GFN1-xTB (tight binding) gives ordered AlP₀.₂₅As₀.₇₅ in P4̄m2, tetragonal a cell volume per atom of 22 A^3/atom.

WC gives BaTiIrIn in F4̄3m, cubic (remark: doubtful: it includes the strain energy of another functional's geometry) a ΔHf of 0.2 eV/atom.

PET-OMat-S (machine-learned potential) predicts that AlB2As2Sb in P3m1 has a cell volume per atom of 19 A^3/atom.

DFT-LDA gives CsK₂TlF₄ in Cm, monoclinic a CBM effective mass of 0.78 mₑ.

DFT (PBEsol) predicts that BeHg₂ZnS₄ in P3m1, trigonal has a Debye temperature ΘD from the average sound velocity of 236.6 K.

HSE06 hybrid DFT gives Sr₂FeO₃ in Immm, orthorhombic (remark: doubtful; without LO-TO splitting) a highest phonon wavenumber at q = 0 (without LO–TO splitting) of 556 cm-1.

DFT-LDA predicts that Mg3Sb2 in P-3m1 (+0.5% uniaxial strain along [0001]) (remark: doubtful: the gap is so narrow that the bands may be crossed or inverted) has a computed bandgap energy of 0.0 eV. Experiment gives unstrained Mg3Sb2 (α, P-3m1) a band gap of 0.82 eV (298 K).

PBEsol+DMFT predicts that cubic perovskite BaMoO3 in Pm-3m (+3.6% biaxial strain in the (001) plane) has a highest long-lived on-site d-electron moment in the paramagnetic (PM) phase of 0.779 μB, a largest instantaneous d-shell moment m_inst of 1.853 μB and a quasiparticle mass renormalization of 1.822.